formula	symmetry	case	functional	remark	result
Si (silicon)	-	substitutional gold impurity complexed with interstitial fluorine, charge -1, spin 1/2, about Cs symmetry, nucleus: F with 1 Si at 1.63 Å, part of the defect, 2.67 Å from the atom with the most spin	r2SCAN on HSE06 geometries	sensitive to the k-mesh	local spin population from Voronoi analysis 0.013 electrons
4H-silicon carbide	-	arsenic at the silicon position complexed with a carbon vacancy defect, 4H polytype, charge +2, spin 1/2, on the hexagonal site of C and the hexagonal site of Si, about C3v symmetry, nucleus: Si with 4 C at 1.87 to 1.93 Å, 5.33 Å from the atom with the most spin, mean of 6 alike	r2SCAN on HSE06 geometries	-	local spin population from Voronoi analysis 0.002 electrons
HfZrO4	Pc	vacancy of O next to a vacancy of Zr, polar orthorhombic phase, Hf and Zr in alternate (001) planes, charge -3, spin 1/2, on the O site with 1 Hf and 2 Zr at a mean 2.11 Å, about C1 symmetry, nucleus: Hf with 7 O at 2.04 to 2.25 Å, 6.07 Å from the atom with the most spin	PBEsol on HSE06 geometries	-	local spin population from Voronoi analysis 0.003 electrons
beta-silicon nitride	-	silicon vacancy defect complexed with interstitial oxygen, charge -3, spin 1/2, about Cs symmetry, nucleus: Si with 4 N at 1.72 to 1.75 Å, 2.47 Å from the atom with the most spin, mean of 2 alike	PBEsol on HSE06 geometries	-	local spin population from Voronoi analysis 0.017 electrons
alpha-quartz silica	-	hafnium at the silicon position complexed with the oxygen self-interstitial, charge -1, spin 1/2, about C1 symmetry, nucleus: Si with 4 O at 1.59 to 1.63 Å, 2.96 Å from the atom with the most spin	r2SCAN on HSE06 geometries	-	local spin population from Voronoi analysis 0.000 electrons
Si2N2O	Cmc21	O on N's site next to a vacancy of N, charge -1, spin 1/2, about C1 symmetry, nucleus: Si with 1 O at 1.65 Å, 2 N at 1.75 to 1.77 Å and 1 Si at 2.25 Å, 2.25 Å from the atom with the most spin	HSE06	-	local spin population from Voronoi analysis 0.072 electrons; PAW-sphere s spin population of the atom -0.002 electrons; p-projected spin magnetization within the atom's PAW sphere 0.004 electrons; Nd↑ − Nd↓ in the atom's PAW sphere 0.011 electrons
monoclinic hafnia	P21/c, #14	carbon at the oxygen position, charge +3, spin 1/2, on the O site with 3 Hf at a mean 2.08 Å, about C1 symmetry, nucleus: Hf with 7 O at 2.07 to 2.20 Å, 2.91 Å from the atom with the most spin	DD-PBE0 on HSE06 geometries	-	local spin population from Voronoi analysis 0.008 electrons
ZnO (zinc oxide)	-	cobalt at the zinc position, charge +1, spin 2, about Cs symmetry, nucleus: Co with 4 O at 1.86 to 1.89 Å, part of the defect and with the most spin	HSE06	-	local spin population from Voronoi analysis 3.146 electrons; PAW-sphere s spin population of the atom -0.002 electrons; p-projected spin magnetization within the atom's PAW sphere 0.069 electrons; Nd↑ − Nd↓ in the atom's PAW sphere 3.031 electrons
anatase titanium dioxide	-	iron at the titanium position, charge 0, spin 2, about D2d symmetry, nucleus: Ti with 6 O at 1.88 to 2.01 Å, 3.04 Å from the atom with the most spin, mean of 4 alike	DD-PBE0 on HSE06 geometries	-	local spin population from Voronoi analysis 0.007 electrons
zinc-blende Si0.5Ge0.5	F-43m, #216	silicon vacancy defect, an ordered alloy, charge +1, spin 1/2, about C3v symmetry, nucleus: Ge with 4 Si at 2.40 to 2.41 Å, 4.0 Å from the atom with the most spin, mean of 3 alike	HSE06	sensitive to the k-mesh	local spin population from Voronoi analysis 0.035 electrons; PAW-sphere s spin population of the atom 0.003 electrons; p-projected spin magnetization within the atom's PAW sphere 0.019 electrons; Nd↑ − Nd↓ in the atom's PAW sphere 0.001 electrons
monoclinic zirconium dioxide	-	oxygen divacancy, charge +1, spin 1/2, on the O site with 4 Zr at a mean 2.21 Å and the O site with 3 Zr at a mean 2.09 Å, about C1 symmetry, nucleus: Zr with 6 O at 2.03 to 2.26 Å, with the most spin	DD-PBE0 on HSE06 geometries	-	local spin population from Voronoi analysis 0.259 electrons
InP (indium phosphide)	-	phosphorus self-interstitial, charge 0, spin 1/2, about Cs symmetry, nucleus: P with 4 In at 2.55 to 2.58 Å, 3.4 Å from the atom with the most spin, mean of 2 alike	HSE06	-	local spin population from Voronoi analysis 0.021 electrons; PAW-sphere s spin population of the atom 0.004 electrons; p-projected spin magnetization within the atom's PAW sphere 0.009 electrons
sapphire (aluminum oxide)	-	hafnium at the aluminum position, charge 0, spin 1/2, about C3 symmetry, nucleus: Al with 6 O at 1.82 to 1.99 Å, 2.91 Å from the atom with the most spin, mean of 3 alike	r2SCAN on HSE06 geometries	-	local spin population from Voronoi analysis 0.003 electrons
GaAs (gallium arsenide)	-	gallium vacancy defect, charge -1, spin 1, about C3v symmetry, nucleus: Ga with 4 As at 2.44 to 2.47 Å, 2.44 Å from the atom with the most spin, mean of 3 alike	HSE06	probably depends on the cell's size	local spin population from Voronoi analysis 0.009 electrons; PAW-sphere s spin population of the atom -0.003 electrons; p-projected spin magnetization within the atom's PAW sphere 0.001 electrons; Nd↑ − Nd↓ in the atom's PAW sphere 0.006 electrons